Simulation summary

At the hybrid DFT (HSE06) level, In substituting for Ge (In_Ge) in monoclinic GeSi5 (P2, no. 3) (1 in 8) (remark: doubtful: it includes the strain energy of another functional's geometry) shows a substitution energy of 1.71 eV.
According to DFT (r2SCAN), Mn substituting for Ir (Mn_Ir) (next to 1 Co and 6 La) in rhombohedral AuCoIr2La6 (R3, no. 146) (1 in 6) has a substitution energy of 2.52 eV.
According to r2SCAN+D3(BJ), Se substituting for S (Se_S) in monoclinic AgHS (C2/m, no. 12) (1 in 16) has a substitution energy of 0.37 eV.
At the DFT (r2SCAN) level, Si substituting for Ga (Si_Ga) in tetragonal GaCu2AgS4 (I-42m, no. 121) (1 in 4) shows a substitution energy of -0.36 eV.
At the PET-MAD-S 1.6 (machine-learned potential) level, Au substituting for Pd (Au_Pd) (site 1 of 3) in tetragonal Pd4La2As3P (P-4m2, no. 115) (1 in 16) shows a substitution energy of 0.79 eV.
According to SOGGA, Bi substituting for Sn (Bi_Sn) in orthorhombic Al4SnO7 (Pmn21, no. 31) (1 in 4) (remark: doubtful: it includes the strain energy of another functional's geometry) has a substitution energy of 1.99 eV.
At the r2SCAN+rVV10 level, Ag substituting for Li (Ag_Li) (site 1 of 2) in wurtz-kesterite SnZnLi2Se4 (1 in 8) (remark: doubtful: it includes the strain energy of another functional's geometry) shows a substitution energy of 2.10 eV.
At the hybrid DFT (HSE06) level, W substituting for Ni (W_Ni) in β-AlNi (1 in 16) shows a substitution energy of 2.67 eV.
At the DFT (r2SCAN) level, Hf substituting for Ti in TiNi2Sn (Fm-3m) (1 in 8) shows a substitution energy of -0.09 eV.
At the DFT (PBEsol) level, Ag substituting for Y (Ag_Y) in scheelite-type VYO4 (I41/a, no. 88) (1 in 4) shows a substitution energy of 11.64 eV.
According to DFT (PBEsol), O substituting for C (O_C) in cubic Al2Nb3C (P4132, no. 213) (1 in 4) has a substitution energy of -2.78 eV.
At the PET-MAD-S 1.6 (machine-learned potential) level, Li substituting for Zn (Li_Zn) (14-fold site) in tetragonal Zn3Cu2Nb (P4/mmm, no. 123) (1 in 12) shows a substitution energy of 0.10 eV.
According to hybrid DFT (HSE06), a Na atom occupying a Sc lattice site in trigonal discandium carbide (P3̄m1, trigonal) (1 of 18 replaced) has a substitution energy of 2.49 eV.
At the DFT (PBEsol) level, Zr substituting for Bi (Zr_Bi) in rhombohedral double perovskite TaBiBa2O6 (1 in 4) shows a substitution energy of -4.89 eV.
According to vdW-DF2, As substituting for Te (As_Te) in monoclinic PdCs2SeTe (Cm, no. 8) (1 in 7) (remark: doubtful: it includes the strain energy of another functional's geometry) has a substitution energy of 1.15 eV.
According to DFT (PBEsol), Hf substituting for Ti (Hf_Ti) in tetragonal Co2IrTi (P4/mmm, no. 123) (1 in 8) has a substitution energy of 0.27 eV.
According to DFT (r2SCAN), N substituting for S (N_S) (site 4 of 4) in orthorhombic MnY2S4 (Cmc21, no. 36) (1 in 16) (remark: not the ground state) has a substitution energy of 2.47 eV.
At the DFT (r2SCAN) level, S substituting for P (S_P) in orthorhombic MgBa2P2 (Ibam, no. 72) (1 in 12) shows a substitution energy of -0.96 eV.
According to r2SCAN+rVV10, O substituting for C (O_C) in tetragonal VTi2CN2 (I4mm, no. 107) (1 in 5) has a substitution energy of -4.16 eV.
At the DFT (r2SCAN) level, Cd substituting for Ga (Cd_Ga) in orthorhombic Ga4Pt5Ba2 (Fmmm, no. 69) (1 in 12) shows a substitution energy of 0.77 eV.
According to DFT (PBEsol), Ni substituting for Ag (Ni_Ag) in hexagonal AgBaSb (P63/mmc, no. 194) (1 in 8) has a substitution energy of 0.71 eV.
According to DFT (r2SCAN), Ag substituting for Si in Ti5Si3 (P63/mcm) (1 in 12) has a substitution energy of 3.00 eV.
According to DFT (r2SCAN), Zn substituting for Ir (Zn_Ir) (next to 1 Cr and 11 Ir) in tetragonal Ir8Cr (I4/mmm, no. 139) (1 in 24) has a substitution energy of 0.35 eV.
At the SCAN level, Cd substituting for Mg (Cd_Mg) (next to 6 Ga and 6 Mg) in hexagonal GaMg2 (P-62m, no. 189) (1 in 24) (remark: doubtful: it includes the strain energy of another functional's geometry) shows a substitution energy of -0.01 eV.
According to PET-OMat-S (machine-learned potential), In substituting for Cd (In_Cd) (site 1 of 4) in rhombohedral Zn3Cd4Te7 (R3m, no. 160) (1 in 12) has a substitution energy of 0.56 eV.
According to MACE-MPA-0 (machine-learned potential), Zn substituting for Mg (Zn_Mg) (site 1 of 2) in rhombohedral RhMg2Sr (R3m, no. 160) (1 in 16) has a substitution energy of -0.34 eV.
At the SevenNet-0+D3(BJ) (machine-learned potential) level, a B-on-Cu substitution in stannite CdCu2SiTe4 (I-42m) (1 out of 8) shows a substitution energy of 1.64 eV.
At the DFT (r2SCAN) level, Li substituting for Sn (Li_Sn) in tetragonal Sn2Rh (I4/mcm, no. 140) (1 in 16) (remark: doubtful) shows a substitution energy of -0.31 eV.
According to hybrid DFT (HSE06), Ag substituting for Mg (site 3 of 3) in Ba2Mg4Sn3Ge (C222) (1 in 12) has a substitution energy of 0.36 eV.
According to DFT (PBEsol), Hg substituting for Zn (Hg_Zn) in rhombohedral MnBi2ZnO6 (R3, no. 146) (1 in 4) has a substitution energy of 3.10 eV.
According to PET-OMat-S (machine-learned potential), Sb substituting for Se (Sb_Se) in trigonal PtHfS2Se2 (P-3m1, no. 164) (1 in 8) (remark: doubtful: it includes the strain energy of another functional's geometry) has a substitution energy of 0.70 eV.
According to MACE-MPA-0 (machine-learned potential), Bi substituting for Te (Bi_Te) (next to 3 Cd and 1 Mg) in monoclinic Cd3MgS3Te (Cm, no. 8) (1 in 4) has a substitution energy of 1.56 eV.